First-principles data

Within HSE12, intermetallic Au6In5Bi (R32) (+1.5% uniaxial strain along [1-100]) is found to have a volume of 23.0 Å³/atom. Within r²SCAN, TaV3Cu4 (Pmm2) is found to have a volume of 13.2 Å³/atom. Within GAM, Hf5C4O (Immm) is found to have a volume of 12.3 Å³/atom. CoPtNi2Si5 (cobalt platinum nickel silicide) (P3m1) was studied in PET-OMat-S (machine-learned potential), where its volume equals 13.6 Å³/atom. Within r²SCAN, intermetallic Co3GaAl2 (P4/mmm) is found to have a volume of 11.3 Å³/atom. UNi2B2C (I4/mmm) was studied in PBEsol, where its volume equals 10.4 Å³/atom. intermetallic MgFeIrSn (F-43m) was studied in MS-B86bl, where its volume equals 15.6 Å³/atom. intermetallic LiLuNiPb (F-43m) was studied in MACE-MPA-0+D3(BJ) (machine-learned potential), where its volume equals 16.6 Å³/atom. Lu2C2N4O (C2/c) (-0.5% biaxial strain in the (001) plane) was studied in r²SCAN, where its volume equals 11.2 Å³/atom. niobium monoselenide (Cmcm) was studied in PBEsol, where its volume equals 17.3 Å³/atom. CaRh2O6 (P-31m) was studied in TM, where its volume equals 12.7 Å³/atom. Within r²SCAN, TiW2NiSi4 (Pm) is found to have a volume of 13.6 Å³/atom. Within HSE06, PtCo2Ni9 (P4/mmm) (at 4 GPa) (remark: doubtful: the cell isn't fully relaxed) is found to have a volume of 11.3 Å³/atom. BaAgCuSb2 (barium silver copper antimonide) (P4/nmm) was studied in r²SCAN+rVV10+SOC, where its volume equals 24.8 Å³/atom. Within PET-MAD-S 1.6 (machine-learned potential), AlGa5N2As4 (P3m1) is found to have a volume of 18.7 Å³/atom. Within SevenNet-l3i5 (machine-learned potential), Fe3Al2Si (iron aluminum silicide) (P-3m1) (+1% biaxial strain in the (0001) plane) is found to have a volume of 11.4 Å³/atom. monoclinic aluminum orthoniobate was studied in r²SCAN+D3(BJ), where its volume equals 11.7 Å³/atom. CuNCO (Cm) (+1.2% uniaxial strain along [010]) was studied in r²SCAN+rVV10, where its volume equals 12.6 Å³/atom. intermetallic Cu3Ga (Pm-3m) was studied in r²SCAN, where its volume equals 12.1 Å³/atom. Hf3Ta2TiN6 (hafnium tantalum titanium nitride) (P3m1) was studied in SOGGA, where its volume equals 10.6 Å³/atom. Be2BO3H (R-3c) (+1.5% biaxial strain in the (0001) plane) was studied in r²SCAN, where its volume equals 9.7 Å³/atom. Within LDA, Sb3AsSeS2 (Cm) is found to have a volume of 25.2 Å³/atom. Within MACE-MPA-0 (machine-learned potential), Cu2CdGeSe2Te2 (C2) (-2.4% biaxial strain in the (010) plane) is found to have a volume of 26.3 Å³/atom. Within PET-OMat-S (machine-learned potential), Sc4GaC2Sb (P-6m2) is found to have a volume of 17.8 Å³/atom. Within r²SCAN, intermetallic IrRu5 (Cmmm) (-2% biaxial strain in the (001) plane) is found to have a volume of 13.4 Å³/atom. Within SevenNet-l3i5 (machine-learned potential), CoAg5 (Cmmm) (remark: not the ground state) is found to have a volume of 17.0 Å³/atom. Ti2VSi3 (titanium vanadium silicide) (Amm2) (-1% biaxial strain in the (010) plane) was studied in PBEsol, where its volume equals 13.5 Å³/atom. Within EAM (force field), W5Mo7 (P2/m) (-1% biaxial strain in the (001) plane) is found to have a volume of 15.6 Å³/atom. Gd2MoO6 (gadolinium molybdenum oxide) (I-42m) was studied in CHGNet 0.3.0 (machine-learned potential), where its volume equals 15.1 Å³/atom. Within TM, intermetallic Co2NiGa (P4/mmm) (spins parallel) is found to have a volume of 11.2 Å³/atom. Within r²SCAN, Ga3BP4 (I-42m) (at 12 GPa) is found to have a volume of 16.1 Å³/atom. Within PET-OMat-S (machine-learned potential), LuNi6Se8 (lutetium nickel selenide) (Fm-3m) is found to have a volume of 24.3 Å³/atom.